First-principles data

* tetragonal O5 Pb1 Sr4 in I4, neutral point defect Sr_Pb, 40 atoms per supercell: HSE06 mean outward shift of the defect site's first shell of neighbours 0.337 Å, largest shift of a host atom 0.425 Å
* EuCoO₃ perovskite, (100) surface plane, 10.6-Å-thick slab: HSE06 (remark: doubtful: it includes the strain energy of another functional's geometry) surface energy 1.21 J/m²